Computed values

| crystal | symmetry | case | functional | remark | result |
|---|---|---|---|---|---|
| rutile titanium dioxide | P42/mnm, No. 136 | copper incorporated on the titanium sublattice, charge -1, spin 1, about D2h symmetry, nucleus: Ti with 6 O at 1.92 to 2.00 Å, 3.54 Å from the atom with the most spin, mean of 4 alike | HSE | hardly checked against measurements for such a metal | A_iso(⁴⁷Ti) -0.30 MHz; A_dip(⁴⁷Ti) (A∥ = A_iso + 2A_dip) -0.24 MHz |
| tetragonal strontium titanate | I4/mcm, No. 140 | aluminum incorporated on the titanium sublattice, charge 0, spin 1/2, about C1 symmetry, nucleus: Ti with 6 O at 1.82 to 2.16 Å, 2.16 Å from the atom with the most spin | r²SCAN on HSE06 geometries | this charge is never the stable one; some of the distortion may be the host's own; in a test radical the isotropic part was over 25% off the all-electron value | A_iso(⁴⁷Ti) 2.88 MHz; A_dip(⁴⁷Ti) (A∥ = A_iso + 2A_dip) -0.17 MHz |
| monoclinic HfO2 | P21/c | Ti on Hf's site, charge -2, spin 1, about C1 symmetry, nucleus: Ti with 7 O at 2.14 to 2.34 Å, part of the defect and with the most spin | HSE | transition-metal guests' couplings missed their lab check; much of the isotropic part may be the PAW potential's error; the orbital term is left out, and may be large | A_iso(⁴⁷Ti) 40.6 MHz |
| beta-silicon nitride | P63/m, No. 176 | titanium interstitial defect, charge 0, spin 1, about Ci symmetry, nucleus: Ti with 6 N at 2.44 to 2.46 Å and 6 Si at 2.71 to 2.81 Å, part of the defect and with the most spin | r²SCAN on HSE06 geometries | transition-metal guests' couplings missed their lab check; this charge is never the stable one; much of the isotropic part may be the PAW potential's error; the orbital term is left out, and may be large; in a test radical the isotropic part was over 25% off the all-electron value | A_iso(⁴⁷Ti) -35.4 MHz |
| diamond cubic Si | Fd-3m | interstitial Ti, charge +1, spin 3/2, about Td symmetry, nucleus: Ti with 10 Si at 2.47 to 2.77 Å, part of the defect and with the most spin | PBEsol on HSE06 geometries | transition-metal guests' couplings missed their lab check; much of the isotropic part may be the PAW potential's error; the orbital term is left out, and may be large | A_iso(⁴⁷Ti) 7.92 MHz |
| monoclinic zirconia | - | titanium incorporated on the zirconium sublattice, charge -2, spin 1, about C1 symmetry, nucleus: Ti with 7 O at 2.15 to 2.35 Å, part of the defect and with the most spin | PBEsol on HSE06 geometries | transition-metal guests' couplings missed their lab check; much of the isotropic part may be the PAW potential's error; the orbital term is left out, and may be large | A_iso(⁴⁷Ti) 26.3 MHz |
| HfZrO4 | Pc | Ti on Hf's site, polar orthorhombic phase, Hf and Zr in alternate (001) planes, charge -1, spin 1/2, about C1 symmetry, nucleus: Ti with 7 O at 2.03 to 2.42 Å, part of the defect and with the most spin | r²SCAN on HSE06 geometries | transition-metal guests' couplings missed their lab check; much of the isotropic part may be the PAW potential's error; the orbital term is left out, and may be large; in a test radical the isotropic part was over 25% off the all-electron value | A_iso(⁴⁷Ti) 23.7 MHz |
| gallium nitride (GaN) | - | titanium incorporated on the gallium sublattice, charge 0, spin 1/2, about Cs symmetry, nucleus: Ti with 4 N at 1.99 to 2.04 Å, part of the defect and with the most spin | PBEsol on HSE06 geometries | transition-metal guests' couplings missed their lab check; much of the isotropic part may be the PAW potential's error; the orbital term is left out, and may be large | A_iso(⁴⁷Ti) 19.4 MHz |